DFT results

compound	space group	system	theory	remark	result
platinum at the Σ9 (221)[11̄0] symmetric tilt grain boundary in bcc molybdenum	-	Mo substitutional site, 1.1 Å off the boundary plane, 1 solute/0.89 nm²	r²SCAN	this method missed its lab check	segregation energy from substitutional solution in bulk molybdenum (negative when the solute is bound) -1.03 eV
cubic yttrium(III) oxide	Ia3̄, no. 206	Ca_Y–Ge_Y pair, charge +2, spin 1, on the Y site with 6 O at a mean 2.28 Å and the Y site with 6 O at a mean 2.28 Å, about C1 symmetry, nucleus: Y with 6 O at 2.20 to 2.46 Å, 4.7 Å from the atom with the most spin	PBEsol on HSE06 geometries	-	integrated spin magnetization in the atom's Voronoi volume -0.011 electrons
amorphous oxide with a metal composition of In:Ga:Zn = 2:1:3	-	O atom (bonded to 1 In, 1 Ga and 2 Zn; 3.85 Å from the defect) at an O vacancy holding two H (charge +2; as one H on metal and a hydroxyl; the missing O was bonded to 4 In; nearest metals In at 2.2 Å, In at 2.2 Å, In at 2.5 Å, Zn at 3.0 Å and In at 3.1 Å)	r²SCAN	such values missed their lab check; a learned potential made the glass; includes a lasting rearrangement of the glass	C_Q(¹⁷O) -2.97 MHz; ηQ 0.89
a shorted capacitor of polar (Pca21) ZrO2 (001) between SrO-ended SrVO3(001) electrodes	-	8 cation planes thick, cubic perovskite SrVO3 strained to fit the film, abrupt single-domain model, polarization counted from cubic fluorite	PBEsol on r2SCAN+rVV10 geometries	the same calculation in HSE06 missed its lab check; the electrode is strained by up to 6.3%; sensitive to spin	electron barrier height for polarization directed away from the interface 1.20 eV; electron Schottky barrier height with polarization pointing toward the interface 1.78 eV; depth of the valence-band maximum below the electrode Fermi level (P away from the interface) 2.63 eV; φBp at the interface where P points from the film into the electrode 2.06 eV